Calculated properties

With r²SCAN, we obtain for V12Co [R-3m] an E_form of 0.05 eV/atom.
Calculations on C₁₄H₈AuFeN₇ [C2/m, #12] with r²SCAN+rVV10 yield an E_form of 0.06 eV/atom.
With r²SCAN, we obtain for lanthanum cobalt iridium phosphide (La₂CoIr₃P₄) [P-4m2, #115] an E_form of -1.09 eV/atom.
Calculations on the Mg-Ga compound Mg₅Ga₆ [P6₃/mcm, #193] with r²SCAN yield an E_form of -0.10 eV/atom.
Calculations on BaMg6In2 [P4/mmm] with r²SCAN yield an E_form of -0.22 eV/atom.
Calculations on the Sr-Au-Bi compound Sr₂Au₂Bi₃ [C2/m, #12] with r²SCAN+rVV10 yield an E_form of -0.60 eV/atom.
With r²SCAN, we obtain for the Zn-Ga compound Zn₅Ga₇ [C2/m, #12] an E_form of 0.11 eV/atom.
With r²SCAN, we obtain for the Hf-Ta-Fe compound HfTaFe [I4mm, #107] an E_form of -0.04 eV/atom.
Calculations on Cu2TaF8 [P-3m1] with r²SCAN yield an E_form of -2.52 eV/atom.
With r²SCAN, we obtain for the Sr-Pd-Ga compound Sr₂Pd₃Ga₂ [C2/m, #12] an E_form of -0.67 eV/atom.
Calculations on Cs2RbHgF6 [Fm-3m] with r²SCAN yield an E_form of -2.33 eV/atom.
Calculations on the Mg-In-Ga compound Mg₂InGa₈ [P4/mmm, #123] with r²SCAN yield an E_form of 0.01 eV/atom.